DFT results

Calculations on tetragonal Si2GeC (space group P-4m2, no. 115) with PET-OMAD-S (machine-learned potential) (remark: doubtful: the cell and its end members may not have kept one structure) yield an E_mix (ref. SiC and SiGe, both F-43m) of 369.3 meV per atom. With PBE, we obtain for cubic Si4GeC3 (space group P-43m, no. 215) an E_mix (ref. SiC and SiGe, both F-43m) of 403.6 meV per atom.